DFT results

Crystal; Symmetry; System; Functional; Remark; Activation energy for Ru-vacancy-mediated diffusion at equilibrium under Ru-rich conditions, referenced to the most stable site [eV]; Activation energy for Ru-vacancy-mediated diffusion at equilibrium under Al-rich conditions, referenced to the most stable site [eV]
RuAl; Pm-3m; dissolved Bi, rich limits set by the pure elements or spontaneous vacancies, ignoring other compounds; optB86b-vdW on r2SCAN geometries; "the same calculation in r2SCAN missed its lab check; may not be converged with the cell's size; this route is in doubt"; 4.82; 2.53